Formula	Space group	System	Method	Remark	Result
tetragonal La2PtCu3Al4	P-4m2	Si replacing Al (site 2 of 3), site fraction 1/16	DFT (PBEsol)	-	D(E) averaged from about 0.4 eV below to about 0.4 eV above EF 0.627 states/eV per atom
Au5Ag4In2	Pbam	neutral Au-on-In antisite, 44-atom cell	DFT (PBEsol)	-	D(E) averaged from about 0.4 eV below to about 0.4 eV above EF 0.284 states/eV per atom
Li3PrSb2	P-3m1	-	HISS	-	D(E) averaged from about 0.4 eV below to about 0.4 eV above EF 0.020 states/eV per atom; highest spin magnetic moment among all atomic sites 2.013 μ_B
G-phase MnAl12	-	vanadium replacing Mn, site fraction 1/4	hybrid DFT (HSE06)	-	D(E) averaged from about 0.4 eV below to about 0.4 eV above EF 0.259 states/eV per atom
Ti5WMn4	P4/mmm	neutral Mn-on-W antisite, 40-atom cell	DFT (r2SCAN)	doubtful: the cells may be in different spin or electronic states, so their differences needn't come from the stated change	D(E) averaged from about 0.4 eV below to about 0.4 eV above EF 0.941 states/eV per atom; total magnetic moment per cell 14.27 μ_B
orthorhombic Pd8Ga2Ge	Immm	neutral interstitial O atom, 33-atom simulation cell	hybrid DFT (HSE06)	-	D(E) averaged from about 0.4 eV below to about 0.4 eV above EF 0.269 states/eV per atom
cubic BaAgSi	P2_13	-	TASK	-	D(E) averaged from about 0.4 eV below to about 0.4 eV above EF 0.452 states/eV per atom
tetragonal MoNi2Cu	P4/mmm	Al replacing Ni, site fraction 1/16	hybrid DFT (HSE06)	-	D(E) averaged from about 0.4 eV below to about 0.4 eV above EF 0.462 states/eV per atom
tetragonal Pd9Ni2Te	P4/mmm	Mn replacing Pd (site 2 of 4), site fraction 1/18	DFT (PBEsol)	-	D(E) averaged from about 0.4 eV below to about 0.4 eV above EF 1.202 states/eV per atom; degree of spin polarisation around EF -19.92 %; total magnetic moment per cell 8.325 μ_B; highest spin magnetic moment among all atomic sites 3.745 μ_B
tetragonal SrRhGa3	I4mm	-	rMS-RPBEl	-	D(E) averaged from about 0.4 eV below to about 0.4 eV above EF 0.487 states/eV per atom
monoclinic Au3Sn2Sb2	C2/m	Pd replacing Au (7-fold site), site fraction 1/12	hybrid DFT (HSE06)	-	D(E) averaged from about 0.4 eV below to about 0.4 eV above EF 0.360 states/eV per atom
cubic Co3Sn7	Im-3m	neutral vacant Co site, 40-atom simulation cell	AM05	-	D(E) averaged from about 0.4 eV below to about 0.4 eV above EF 0.522 states/eV per atom